* LaZrPd6 (space group P4/mmm), neutral Pd vacancy (next to 4 La and 8 Pd), 32-atom cell, from the pure elements: PET-OMAD-S (machine-learned potential) defect formation energy 0.56 eV